Formula; System; Functional; Remark; Result
an As vacancy near the interface of HfO2 on In-terminated InAs(001); 1.9 Å into the InAs from interface 1, the upper cation-terminated (001) face of InAs against HfO2, at a site bonded to 4 In; HSE06 hybrid DFT; "one site in one model; this method missed its lab check"; isotropic In-115 hyperfine coupling of the atom with the most spin (charge state -4) 3218.8 MHz
(V_As + H) near the interface of cation-terminated In0.5Ga0.5As(001) with overlying Al2O3; 2.0 Å deep in In0.5Ga0.5As, from interface 1 at its cation-terminated top (001) face bordering Al2O3; HSE06 hybrid DFT; "one site in one model; the passivant doesn't stay bonded at the defect; its depth differs with its charge; this method missed its lab check"; isotropic In-115 hyperfine coupling of the atom with the most spin (charge state +1) 1497.6 MHz